Within TASK, ScAgHfS4 in Imma is found to have a theoretical Eg of 1.41 eV.

Within HISS+SOC, TaW3N4 in Pm is found to have a theoretical Eg of 0.00 eV.

Within r2SCAN-L, Nb2PdSi2 in Immm (+1.5% uniaxial strain along [100], other dimensions held) is found to have a theoretical Eg of 0.00 eV.

Within HSE06, LiO8 in C2 (-0.8% (001) biaxial strain) is found to have a theoretical Eg of 0.00 eV.

NiHf5 in P4/mmm was studied in GGA-PBEsol, where its theoretical Eg equals 0.00 eV.

Within r2SCAN+D3(BJ), NaBeSb in P63/mmc is found to have a theoretical Eg of 1.21 eV.

Within HISS+SOC, HfSb2 in P4/nmm is found to have a theoretical Eg of 0.00 eV.

Within DSH, ZnBeTe2 in P-4m2 is found to have a theoretical Eg of 2.82 eV.

Within r2SCAN+rVV10, 2H-BaNiO3 in P63/mmc (-3% uniaxial strain along [0001], other dimensions held) is found to have a theoretical Eg of 1.66 eV.

Within r²SCAN, orthorhombic perovskite potassium niobium oxide ([001]–[100] shear strain: +3.38%) is found to have a theoretical Eg of 2.61 eV.

Sr2AuN in R3m was studied in evGW0@r2SCAN, where its theoretical Eg equals 0.91 eV.

Hf3S2Se3Te in Cm was studied in r2SCAN+D3(BJ), where its theoretical Eg equals 0.38 eV.

NbCo2Si2 in I4/mmm was studied in LDA, where its theoretical Eg equals 0.00 eV.

Al3GaInP5 in R3m was studied in r2SCAN+rVV10, where its theoretical Eg equals 1.39 eV.

TlNaS3 in Cm was studied in M06-HF, where its theoretical Eg equals 6.85 eV.

Within MS-B86bl, ZnCd2CaTe4 in I-4 is found to have a theoretical Eg of 1.40 eV.